Calculated properties

Task: estimate the r²SCAN result for Ir7NiSi8 in Pm, monoclinic.
Answer: bulk modulus 223 GPa